Simulation summary

compound & symmetry & case & theory & result \\
\hline
CoNi3Si8 & No. 12 & uniaxial strain ε = +1% along [010] & DFT-PBEsol & N(E) within ~0.4 eV of EF 0.194 states/eV per atom; strain energy 0.670 meV/atom; uniaxial stress (+ tensile, − compressive) 1.941 GPa \\
Y3TlZnP4 & P-43m & at 2 GPa & DFT-PBE & volume 29.0 Å³/atom \\